Formula & Symmetry & Functional & Result \\
\hline
Li$_{8}$PdO$_{6}$ & R$\bar{3}$ & r2SCAN meta-GGA & electrons per atom (filled shells, Pd 4d) 7.9; band centre from the valence band top (filled shells, Pd 4d) -3.54 eV; electrons per atom (filled shells, O 2p) 5.3; band centre from the valence band top (filled shells, O 2p) -2.06 eV \\
SrYAgTe$_{3}$ & P2$_{1}$/m & r²SCAN+rVV10 & electrons per atom (filled shells, Ag 4d) 9.9; band centre from the valence band top (filled shells, Ag 4d) -4.29 eV; electrons per atom (filled shells, Y 4d) 1.9; electrons per atom (filled shells, Te 5s) 1.8; band centre from the valence band top (filled shells, Te 5s) -10.81 eV; electrons per atom (filled shells, Te 5p) 4.9 \\
Mg$_{2}$CuIn$_{2}$ & Ibam & r2SCAN meta-GGA & electrons per atom (filled shells, Cu 3d) 9.8; band centre from the Fermi level (filled shells, Cu 3d) -3.53 eV; electrons per atom (filled shells, In 5s) 1.5; band centre from the Fermi level (filled shells, In 5s) -5.12 eV; electrons per atom (filled shells, In 5p) 2.6; band centre from the Fermi level (filled shells, In 5p) -2.85 eV \\
Cs$_{2}$Gd$_{2}$SeS$_{3}$ & P3m1 & r²SCAN+rVV10 & electrons per atom (filled shells, Cs 5p) 6.0; band centre from the valence band top (filled shells, Cs 5p) -8.15 eV; electrons per atom (filled shells, Gd 5d) 1.8; electrons per atom (filled shells, Gd 4f) 7.1; band centre from the valence band top (filled shells, Gd 4f) -4.07 eV; electrons per atom (filled shells, Se 4p) 4.9 \\
BaYRh$_{4}$ & F$\bar{4}$3m & r2SCAN meta-GGA & electrons per atom (filled shells, Ba 5p) 5.8; band centre from the Fermi level (filled shells, Ba 5p) -12.86 eV; electrons per atom (filled shells, Y 4d) 2.1; band centre from the Fermi level (filled shells, Y 4d) -2.28 eV; electrons per atom (filled shells, Rh 4d) 8.4; band centre from the Fermi level (filled shells, Rh 4d) -2.07 eV \\
Li$_{6}$Sn$_{4}$O$_{11}$ & P$\bar{1}$ & r2SCAN meta-GGA & electrons per atom (filled shells, Sn 5s) 0.6; band centre from the valence band top (filled shells, Sn 5s) -6.00 eV; electrons per atom (filled shells, Sn 5p) 0.9; band centre from the valence band top (filled shells, Sn 5p) -3.46 eV; electrons per atom (filled shells, O 2p) 5.1; band centre from the valence band top (filled shells, O 2p) -1.86 eV \\
TlHP$_{2}$O$_{7}$ & P2$_{1}$/c & r2SCAN meta-GGA & electrons per atom (filled shells, Tl 6s) 0.7; band centre from the valence band top (filled shells, Tl 6s) -6.09 eV; electrons per atom (filled shells, Tl 6p) 0.7; band centre from the valence band top (filled shells, Tl 6p) -4.19 eV; electrons per atom (filled shells, H 1s) 0.4; band centre from the valence band top (filled shells, H 1s) -7.32 eV \\
Sc$_{4}$CoGe$_{8}$ & Pmm2 & r2SCAN meta-GGA & electrons per atom (filled shells, Ge 4p) 2.8; band centre from the Fermi level (filled shells, Ge 4p) -3.27 eV \\
RhPtAuIn & Pmmm & r2SCAN meta-GGA & electrons per atom (filled shells, In 5s) 1.2; band centre from the Fermi level (filled shells, In 5s) -6.31 eV; electrons per atom (filled shells, In 5p) 2.0; band centre from the Fermi level (filled shells, In 5p) -4.24 eV \\
SrMgV(PO$_{4}$)$_{2}$ & P$\bar{1}$ & r²SCAN+U & electrons per atom (filled shells, V 3d) 3.5; band centre from the valence band top (filled shells, V 3d) -0.88 eV; electrons per atom (filled shells, P 3p) 1.0; band centre from the valence band top (filled shells, P 3p) -7.87 eV; electrons per atom (filled shells, O 2p) 5.1; band centre from the valence band top (filled shells, O 2p) -5.60 eV \\
Ba$_{2}$TiS$_{4}$ & P2$_{1}$/c & r²SCAN+rVV10 & electrons per atom (filled shells, Ba 5p) 6.0; band centre from the valence band top (filled shells, Ba 5p) -11.91 eV; electrons per atom (filled shells, Ti 3d) 2.7; electrons per atom (filled shells, S 3p) 5.0; band centre from the valence band top (filled shells, S 3p) -1.55 eV \\
Na2Pu2TiSe6 & C2/m & r²SCAN+rVV10 & electrons per atom (filled shells, Pu 6d) 2.1; electrons per atom (filled shells, Pu 5f) 5.3; band centre from the Fermi level (filled shells, Pu 5f) -0.99 eV; electrons per atom (filled shells, Ti 3d) 2.5; band centre from the Fermi level (filled shells, Ti 3d) -3.22 eV; electrons per atom (filled shells, Se 4p) 4.6 \\